{"compound": "orthorhombic Cd₂CuLuSe₄", "space_group": "No. 62", "method": "HSE06 hybrid DFT", "calculated least direct gap [eV]": 1.68}
{"compound": "tetragonal AuKTe₂", "space_group": "No. 127", "system": "gap: HSE06, wavelength: 589, thickness: 500", "method": "r²SCAN+rVV10 with independent particles and HSE06's gap, where absorption reaches 1 per μm", "remark": "by direct transitions alone, 0.45 eV above the indirect gap", "photon energy at which absorption reaches 1 per μm [eV]": 1.66}